| formula | space group | system | method | ⁶⁹Ga nuclear quadrupole coupling eQV_zz/h [MHz] | N↑ − N↓ in the atom's Voronoi cell [electrons] |
|---|---|---|---|---|---|
| GaN | - | As_N–Be_Ga pair, charge 0, spin 1/2, about Cs symmetry, nucleus: Ga with 3 N at 1.92 to 1.93 Å and 1 As at 2.30 Å, 2.3 Å from the atom with the most spin | PBEsol on HSE06 geometries | 12.2 | 0.016 |
| beta-Ga2O3 | C2/m | Zn on Ga's site next to interstitial Li, charge +1, spin 1/2, on the Ga site with 4 O at a mean 1.84 Å, about C1 symmetry, nucleus: Ga with 4 O at 1.82 to 1.89 Å, 3.24 Å from the atom with the most spin | PBEsol on HSE06 geometries | 23.1 | -0.001 |
| α-Al2O3 | R-3c | C on O's site next to Ga on Al's site, charge 0, spin 1, about C1 symmetry, nucleus: Ga with 1 C at 1.90 Å and 5 O at 1.90 to 2.11 Å, part of the defect, 1.9 Å from the atom with the most spin | DD-PBE0 on HSE06 geometries | -46.2 | 0.025 |